First-principles data

gaseous TaF4(OtBu), name: (tert-butoxo)tetrafluorotantalum by ωB97X-D3(BJ) -> maximum F–Ta–O valence angle 113 degrees